Simulation summary

Q: What does r2SCAN give for TiTa2SiC4 (space group P3m1, trigonal)?
A: The unit-cell parameter a is 3.324 Å, the c lattice constant is 10.77 Å, the mass density is 7.831 g/cm3 and the mean distance to the closest neighbouring atom is 1.997 Å.

Q: What does r2SCAN give for InCuNi2 (space group P4/mmm, tetragonal)?
A: The unit-cell parameter a is 3.830 Å, the c lattice constant is 3.534 Å, the mass density is 9.472 g/cm3 and the mean distance to the closest neighbouring atom is 2.606 Å.